{"formula": "Zr4PdAg", "sg": "Cmmm", "xc": "DFT (r2SCAN)", "electronic DOS at the Fermi energy [per eV per atom]": 0.40}
{"formula": "Pd7Bi2Se2", "sg": "C2/m", "xc": "DFT (r2SCAN)", "electronic DOS at the Fermi energy [per eV per atom]": 0.38}
{"formula": "orthorhombic Ru2Y5Te2", "sg": "No. 63", "xc": "r2SCAN+rVV10", "electronic DOS at the Fermi energy [per eV per atom]": 0.35}
{"formula": "Ta4Rh3", "sg": "P6/mmm", "xc": "DFT (r2SCAN)", "electronic DOS at the Fermi energy [per eV per atom]": 0.67}